With r2SCAN, we obtain for Al6P5As [C222, orthorhombic] (at 3 GPa) a calculated lowest direct band-gap energy E_dir of 1.812 eV.
Calculations on Ni3In2Se2 (nickel indium selenide) [R-3m, rhombohedral] (-0.75% biaxial strain in the (11-20) plane) with r2SCAN yield a strain component in the direction normal to (11-20) of 0.716 %.
With HSE06, we obtain for YScSi (yttrium scandium silicide) [P4/nmm, tetragonal] a softest optical mode frequency at q = 0 (negative if unstable) of 121.5 1/cm.
Calculations on AlIn3AsSb3 [Pmm2, orthorhombic] with PBEsol yield a softest optical mode frequency at q = 0 (negative if unstable) of 35.01 1/cm.
With HSE06, we obtain for intermetallic RhCu [P4mm, tetragonal] an E_form of 0.08 eV atom⁻¹.
With r²SCAN+D4, we obtain for SrLuAuS3 (strontium lutetium gold sulfide) [Cmcm, orthorhombic] an ε_∞ (isotropic average) of 6.444 and a directionally averaged long-wavelength refractive index of 2.538.
With PBEsol, we obtain for TiSi4C5 [I-4, tetragonal] an average volume per atom of 10.8 A^3/atom.
Calculations on intermetallic VPd [Pmma, orthorhombic] (+0.75% uniaxial strain along [100]) with r2SCAN yield a softest optical mode frequency at q = 0 (negative if unstable) of 44.56 1/cm.